First-principles data

RhCl3 adsorbed on Rh(111) precovered with 7.0 CH3 per nm², 1.01 nm² cell / rev-vdW-DF2 / shortest bond from adsorbate Rh to surface Rh: 2.53 Å / shortest bond from adsorbate Cl to surface Rh: 2.40 Å / longest Rh-Cl bond length within the adsorbate: 2.34 Å